Computed values

According to SCAN, cubic perovskite caesium calcium chloride has a theoretical band gap Eg of 6.14 eV.

According to M06-HF, ordered In0.25Ga0.5Al0.25As (P-4m2) has a theoretical band gap Eg of 5.61 eV.

According to HSEsol, CoInSn4 (P4/mmm) (with the lattice vectors of CoAuSn4) has a theoretical band gap Eg of 0.00 eV.

At the HSE level, CaTlO6Br (P312) (with the lattice vectors of CaTlO6I) shows a theoretical band gap Eg of 2.17 eV.

According to HISS, CuZn5 (R32) has a theoretical band gap Eg of 0.00 eV.

According to WC, In4SbP3 (Cm) has a theoretical band gap Eg of 0.00 eV.

According to HSE, Al4N2PSb (Pm) (+1.5% axial strain along [001] at fixed cross-section) has a theoretical band gap Eg of 0.00 eV.

According to PBE0, ordered Mg0.2Cd0.8Te0.6S0.4 (Cm) has a theoretical band gap Eg of 2.27 eV.

According to PBEsol+SOC, ε-triiron nitride has a theoretical band gap Eg of 0.00 eV.

According to HSE, Co3NiSi4 (R3) has a theoretical band gap Eg of 0.00 eV.

At the mBEEF level, RbMgTlF4 (I4mm) shows a theoretical band gap Eg of 4.80 eV.

At the evGW@r2SCAN level, ordered Cd0.5Zn0.5S (P-4m2) shows a theoretical band gap Eg of 2.99 eV.

At the GGA-PBEsol level, Ga2AlBN4 (P-42m) (+0.75% (001) biaxial strain) shows a theoretical band gap Eg of 2.87 eV.

At the r²SCAN level, GeSi7 (Pmm2) (+3% uniaxial strain along [001], other dimensions held) shows a theoretical band gap Eg of 0.62 eV.

At the HISS level, SrMgZn2 (R-3m) shows a theoretical band gap Eg of 0.00 eV.

According to HSE12, Ta3Ga2B2 (Immm) has a theoretical band gap Eg of 0.00 eV.

According to HSE, MgCd2Zn3S6 (P3m1) has a theoretical band gap Eg of 2.68 eV.

According to evGW0@r2SCAN, AgCuMgSnTe4 (I-4) ([001] axis strained uniaxially by -2%) has a theoretical band gap Eg of 0.66 eV.

At the HSEsol level, CaLaAuGa (F-43m) shows a theoretical band gap Eg of 0.00 eV.

At the r²SCAN level, BSi2As (I-42d) shows a theoretical band gap Eg of 0.27 eV.

At the HSE level, dititanium carbide (Ti2C) (P-31m) (with the lattice vectors of W2C) shows a theoretical band gap Eg of 0.00 eV.

At the HSE level, AuZnAl4 (I41/amd) shows a theoretical band gap Eg of 0.00 eV.

According to rVV10, RbZnSb (P63/mmc) has a theoretical band gap Eg of 0.27 eV.

At the GGA-PBEsol level, Sc3PtGa5 (P-62m) shows a theoretical band gap Eg of 0.00 eV.